Compound & Space group & Case & Functional & Remark & Result \\
\hline
monoclinic hafnium oxide & - & C–Ca defect pair (C_O–Ca_Hf), charge 0, spin 1, on the O site with 3 Hf at a mean 2.08 Å, about C1 symmetry, nucleus: O with 3 Hf at 2.02 to 2.10 Å, 2.67 Å from the atom with the most spin & r2SCAN on HSE06 geometries & - & net unpaired spin inside the atomic Voronoi polyhedron 0.054 electrons \\
orthorhombic MgZnO2 & Pmc2_1 & substitutional B impurity at the O site, ordered alloy, 2a site coordinated by 2 Mg and 2 Zn at an average distance of 1.98 Å & r2SCAN with HSE06 band edges & an unsure finite-size correction; the host's gap may be too narrow & (+3/+2) CTL above the VBM 2.33 eV; (+3/+2) CTL below the CBM 1.54 eV \\
bare Nb(110) & - & reaction N2H4 → NHNH2* + H* (dissociative adsorption), 1.23 nm² cell & RPBE//r2SCAN+rVV10 & not checked against measurements & binding energy before reaction (negative if bound) -0.82 eV; energy of the product relative to the separated reactants -1.83 eV; reaction energy at the most stable site found, from separated reactants to product -2.28 eV \\
amorphous In-Ga-Zn oxide (In:Ga:Zn = 3:1:1) & - & O atom (bonded to 3 In and 1 Ga; 2.90 Å from the defect) at an O vacancy holding one H (charge +1; as H on metal; the missing O was bonded to 3 In; nearest metals In at 2.0 Å, In at 2.1 Å, In at 2.3 Å, Zn at 2.8 Å and Ga at 3.3 Å) & DFT (r2SCAN) & such values missed their lab check; a learned potential made the glass; includes a lasting rearrangement of the glass & ¹⁷O QCC (C_Q) 3.19 MHz; EFG asymmetry parameter η 0.50 \\
the reaction Si2Cl6* → SiCl2SiCl3* + Cl* on Si-terminated Mo3Si(110) precovered with 7.4 Cl per nm² & - & 1.35 nm² cell & RPBE//rev-vdW-DF2 & the barrier may be too high, as the path starts above the reactants' lowest state; the layer rearranges into a higher form than its reference, and a lower one may exist & apparent activation barrier, referenced to the gas-phase reactant 4.01 eV \\
Ga-doped ZnSe (F-43m, 3.4×10²⁰ cm⁻³, 1.56% of Zn sites substituted) & - & non-SOC calculation, ordered array of neutral impurities, host at its undoped r2SCAN lattice constants & TASK on r2SCAN geometries & not checked against measurements; its carriers are neither clearly free nor bound & shift of the valence band maximum on doping, referenced to the host atomic cores -0.014 eV; spectral weight retained by the valence band edge 100 %; Ga character of the VBM 0.1 %; minority-minus-majority spin splitting of the valence band maximum (VBM) 0.005 eV \\
the reaction Ru(acac)3* → Ru(acac)2* + acac* on Ru(0001) precovered with 15.7 Zn per nm² & - & 1.59 nm² cell, acac: acetylacetonate & rev-vdW-DF2 & this method missed its lab check on clean surfaces' barriers; DFT didn't follow the whole path; it binds differently on the clean surface; the clean surface's value is doubtful & ΔEa,app (covered − clean), with gas-phase reference states 3.03 eV \\
ferroelectric o-phase (Pca21) ZrO2 (001) layer between two grounded Ti-terminated TiN (111) contacts & - & 8 cation planes thick, rock-salt TiN strained to fit the film, abrupt single-domain model, polarization counted from cubic fluorite, with 1/2 O added and 1/2 H added for each outermost cation at its top interface, at the top electrode & LDA on r2SCAN+rVV10 geometries & the same calculation in r2SCAN+rVV10 missed its lab check; a band edge is near the Fermi level in r2SCAN+rVV10, so carriers may spill into the film; electrons in the film probably pin an interface's barrier; includes any change in the interface's bonding & change in electron barrier height on polarisation reversal (pointing away from the electrode minus towards it) 0.11 eV \\
rhombohedral barium titanate & - & substitutional P impurity at the O site & r2SCAN with HSE06 band edges & such peaks were too low in GaN; this method missed its lab check on levels & luminescence peak if a centre of charge -1 captures a hole radiatively 1.83 eV \\
clean TiN(100) & - & N atom (in C4H10N; bonded to H and C, and to Ti of the surface) of the adsorbed product of the step SiH2(NHtBu)2 → SiH2(NHtBu)* + NHtBu*, adsorbed at a surface density of 0.86 × 10¹⁴ per cm² & RPBE ΔSCF on r2SCAN+rVV10 geometries & its lab check passed, but had no case like this; the program warned about the relaxation's electronic state; the product may have lower forms; the hole is probably overscreened in this small cell & binding energy of the N 1s photoemission line (zero at the Fermi level, calibrated using one measured line) 397.64 eV; N 1s chemical shift referenced to the substrate's own N 1s line 0.42 eV \\
Rh(EtCp)(cod) adsorbed on Rh(211) precovered with 11.2 H per nm² & - & 1.78 nm² cell, cod: 1,5-cyclooctadiene & rev-vdW-DF2 & an adsorbate's ring lies on the surface, and has nearly left its metal & Bader net charge Q_ads 0.25 e; ΔΦ (after minus before adsorption) -1.34 eV; highest harmonic vibrational frequency of the adsorbate 3100 cm^-1 \\
amorphous In-Ga-Zn oxide (In:Ga:Zn = 2:1:1) & - & O atom (bonded to 4 In at 2.07 to 2.33 Å), defect-free, quenched sample 8 & HSE06 on r2SCAN geometries & such values missed their lab check; a learned potential made the glass; the sign means little, as η is near 1 & ¹⁷O QCC (C_Q) -1.28 MHz \\
amorphous indium gallium zinc oxide with an atomic ratio of In:Ga:Zn = 1:4:1 & - & O atom (bonded to 3 Ga and 1 Zn; to 3 Ga without the defect; 3.20 Å from the defect) at an O vacancy holding two H (charge +2; as one H on metal and a hydroxyl; the missing O was bonded to 1 In, 1 Ga and 1 Zn; nearest metals Ga at 2.1 Å, Zn at 2.2 Å, In at 2.7 Å, Ga at 2.8 Å and Zn at 3.1 Å) & HSE06 on r2SCAN geometries & such values missed their lab check; a learned potential made the glass & ¹⁷O QCC (C_Q) -2.80 MHz \\
(101) surface of α-cristobalite SiO2 with 4.9 Q³ silanols per nm² & - & reaction O-H* + Si(OMe)4 + H2O → O-Si(OMe)3* + MeOH + H2O (first ligand exchange), slab area 1.63 nm² per cell & rev-vdW-DF2//r2SCAN+rVV10 & not checked against measurements & co-adsorption energy of both molecules before reaction, negative if bound -1.75 eV; E_rxn (non-interacting reactants to non-interacting products) -0.66 eV; reaction energy ΔE at the best site sampled, with reactants and products at infinite separation -0.80 eV; net energy change for adsorption plus surface reaction, starting from separated reactants and excluding product desorption -1.67 eV; desorption energy for both volatile products 1.01 eV \\
reaction of RuF5 with CH3CH2OH to form Ru(CH3CH2O)F4 and HF in the gas phase & - & - & transition-state theory with Eckart tunneling on ωB97M-V//ωB97X-D3(BJ) & this method missed its lab check on rates; in ωB97M-V at 300 °C it's limited by collisions, so only an upper bound; overstated, as the saddle lies below the reactants & log10 per-collision reaction probability (HPL, 100 °C) 0.0; log10 per-collision reaction probability (HPL, 200 °C) 0.0; log10 per-collision reaction probability (HPL, 300 °C) 0.0; log10 per-collision reaction probability (HPL, 400 °C) 0.0 \\
regular Ge-Ge bond with 2 added H atoms near the nitrided GeO2/Ge(001) interface & - & 1.1 Å on the germanium side of interface no. 2 & DFT (r2SCAN) & one site in one model; its rebonding leaves an atom further out short of a bond; not checked against measurements & energy required to remove 2 H as free atoms, with the charge staying at +1 5.07 eV \\
bare tetragonal SrTiO3(001), SrO-ended & - & ordered monolayer of the alcohol C12H26O (R-OH → RO* + H*, R = dodecyl, H* on a surface anion), grafting density 4.95 molecules/nm², 3 per simulation cell & r2SCAN+rVV10 on rev-vdW-DF2 geometries & this kind of calculation missed its lab check; such changes were mostly too negative & work function shift ΔΦ on coating (vacuum-level step, excluding band bending) 1.96 eV \\
amorphous In2O3 & - & O atom (bonded to 3 In; 3.03 Å from the defect) at interstitial H (charge -1; as H on metal; nearest metals In at 1.9 Å, In at 2.0 Å, In at 2.8 Å, In at 3.0 Å and In at 3.3 Å) & DFT (r2SCAN) & such values missed their lab check; a learned potential made the glass; usually not the lowest form at this charge & ¹⁷O QCC (C_Q) 5.36 MHz; EFG asymmetry parameter η 0.28 \\
first transition state in the aqueous cleavage of the Si-O bond of Si(OH)3-OAs(OH)2 (a cluster model of arsenic-doped oxide) by HO2⁻ (keeping its O-O bond) & - & 3 further explicit waters, etchant at 1 mol/L, associative path; at this point: Si-O forms & B3LYP-D4/C-PCM & - & d(Si–O) for the bond to the leaving group 1.656 Å; abs(ν_imag) 181 cm^-1; incipient Si–O bond length 2.292 Å; angle between the forming bond and the leaving-group bond 87 deg \\
2H-aluminum nitride & - & B–Sc defect pair (B_Al–Sc_Al), charge -1, spin 1/2, about C1 symmetry, nucleus: N with 1 B at 1.55 Å, 2 Al at 1.91 to 1.93 Å and 1 Sc at 2.11 Å, 2.11 Å from the atom with the most spin & r2SCAN on HSE06 geometries & in a test radical the isotropic part was over 25% off the all-electron value & ¹⁴N isotropic hyperfine coupling constant 28.6 MHz; ¹⁴N anisotropic hyperfine constant b (A∥ = a + 2b) 1.68 MHz \\
amorphous Co65Ti35 & - & melt-quenched, begun with parallel moments & DFT (PBEsol) & a learned potential made the glass & approximate relative weight of Co states in the projected DOS at EF 81 %; approximate relative weight of Ti states in the projected DOS at EF 19 % \\
Au/Ta(110) (single adatom, 3% biaxial tensile strain) & - & - & RPBE & not checked against measurements & activation energy for adatom hopping along the easiest direction 0.328 eV \\
gaseous Sb(SH) & - & name: (sulfanyl)antimony & binary-encounter-Bethe (BEB) theory on Hartree-Fock orbitals with an ωB97M-V threshold & this method missed its lab check & maximum total electron-impact ionization cross section 9.17 Å² \\
Pca2₁ HfO2 with 6.25% Y on cation sites, compensated by vacancies on 1.56% of O sites & - & biaxially strained (+1%) (111) film, single Hf30Y2O63 SQS, coherent polarization reversal, O-crossing path through Pbcm (cation planes traversed) & DFT (r2SCAN) & not checked against measurements & polarization reversal barrier 180.8 meV per formula unit; ΔE between final and initial polarization states, E_final − E_initial, with dopants kept on their original sites 0.3 meV per formula unit; ½ΔP on switching, c-axis component 69.8 μC cm⁻² \\